1. CaPd2SiAs (No. 42): rVV10 density of states within about 0.4 eV of the Fermi energy 0.469 states/eV per atom
2. K2Ba2BiSb (No. 115), ε_biax = -0.75% in the (100) plane: PBEsol (remark: doubtful) mean high-frequency relative permittivity 6.550, static refractive index n(0) averaged over directions 2.559
3. Rh4SiP (No. 166): TM density of states within about 0.2 eV of the Fermi energy 0.477 states/eV per atom
4. IrPb2 (No. 225): r²SCAN lattice parameter along the a axis 6.632 Å, density ρ 13.81 g cm⁻³, mean nearest-neighbour distance 2.872 Å, mean interatomic distance between lead and its 4 nearest neighbouring atoms 2.872 Å
5. LiZrIrPb (F-43m): HSE06 computed Eg 2.01 eV
6. Ca2PdSn3 (No. 8): r²SCAN ΔEf -0.66 eV atom⁻¹
7. CaAl2O4 (No. 11), ε_biax = +1.6% in the (001) plane, all other strains zero: r²SCAN E_strained − E_unstrained 7.184 meV per atom, avg. in-plane stress (+ = tension) 6.730 GPa
8. InGa2BSb4 (No. 6), ε_biax = +1% in the (001) plane: MACE-MPA-0 (machine-learned potential) minimum optical phonon frequency ω_min at the Γ point (imaginary modes negative) 37.47 cm⁻¹